Q: What does r2SCAN meta-GGA give for Al2 K1 Li1 Si2 in P4/nmm, No. 129?
A: The magnetic moment is 0.00 μ_B/atom.

Q: What does r2SCAN meta-GGA give for Ru6 Ti7 W1 in R-3, No. 148?
A: The magnetic moment is 0.00 μ_B/atom.